Computed values

When the initial uptake of tricarbonyl(2,3-dimethylbutadiene)ruthenium after the inhibitor acetylacetone (enol) (100 Pa; a full layer wherever it stays) on uncovered Ru(0001) compared with a SiOCH surrogate, methylated amorphous SiO2 carrying 2.8 Si-bound CH3 and 1.4 OH per nm² (10 Pa precursor partial pressure) is calculated with transition-state theory on r2SCAN+rVV10 (no better than guessing on published processes) (remark: this method missed its lab check on sticking probabilities; first steps on ideal surfaces, not a film's selectivity; one patch of a glass that a learned potential made; the limits are for a further step that takes 1 s or no time; the slab may have a lower form; this approach missed its lab check on selectivity; uptake on Ru(0001) may be too high; uptake on SiOCH may be too low), the lower limit of the common logarithm of the Ru(0001)-to-SiOCH uptake-rate ratio at 250 °C is -4.8, the lower limit of the common logarithm of the Ru(0001)-to-SiOCH uptake-rate ratio at 350 °C is -4.0, the upper limit of log10 of the uptake rate on Ru(0001) over that on SiOCH at 250 °C is -3.1 and the upper limit of log10 of the uptake rate on Ru(0001) over that on SiOCH at 350 °C is -1.4.